Simulation summary

formula	symmetry	case	functional	remark	result
orthorhombic AlCo$_{2}$	No. 65	-	PET-OMat-S (machine-learned potential)	-	shear modulus (Hill average) 77.53 GPa; Young's modulus (Hill average) 201.9 GPa; Poisson's ratio (Hill average) 0.302; longitudinal speed of sound in a polycrystal 6.244 km/s; transverse speed of sound in a polycrystal 3.326 km/s; elastic Debye temperature 491.0 K
FeAl2B2	P4/mbm	neutral Al vacancy, 40-atom cell, from the pure elements	HSE06	doubtful: it includes the strain energy of another functional's geometry	defect formation energy 2.41 eV
tetragonal SnPb$_{4}$SeTe$_{4}$	No. 107	(1 1 0)-oriented surface, 6.4 Å thick layer	HSE06	-	calculated smallest direct gap 1.241 eV
hexagonal BaLiAs	No. 187	Ba-site Rb, substituted fraction x = 1/8	LDA	doubtful: it includes the strain energy of another functional's geometry	substitution energy 2.01 eV
Ti3CoS6	R-3	(11-20) surface, 8.6 Å film	SevenNet-0 (machine-learned potential)	-	surface energy 0.52 J/m2
orthorhombic Al$_{2}$Pt$_{3}$La	No. 63	(1 1 0)-oriented surface, 19.0 Å thick layer	rev-vdW-DF2	-	calculated band gap 0.00 eV
monoclinic CaLi$_{2}$I$_{4}$	No. 12	(1 1 0)-oriented surface, 17.3 Å thick layer	PBEsol	-	surface energy 0.19 J/m2
Pt$_{2}$MnZr	-	film with its surfaces parallel to the (100) planes, ca. 8 Å thick, outermost manganese exchanged for titanium	HSE06	-	calculated band gap 0.00 eV
monoclinic NbTa$_{2}$Sc$_{3}$C$_{6}$	No. 12	(0 1 0)-oriented surface, 4.8 Å thick layer	PBEsol+DMFT	-	largest lasting moment of a d shell in the paramagnet 0.000 μB; largest instantaneous moment of a d shell 1.631 μB; mass enhancement of the quasiparticles 1.001
tetragonal Al$_{5}$Rh$_{4}$Ir	No. 123	neutral Al-on-Ir antisite defect, calculated in a cell of 40 atoms	r2SCAN	-	mean outward shift of the defect site's first shell of neighbours 0.054 Å; largest shift of a host atom 0.054 Å
tetragonal AlIr$_{4}$	No. 87	-	r2SCAN	-	energy of formation -0.32 eV/atom
tetragonal IrFeO$_{4}$	No. 109	-	r2SCAN	-	lattice constant a 6.211 Å; lattice constant c 6.031 Å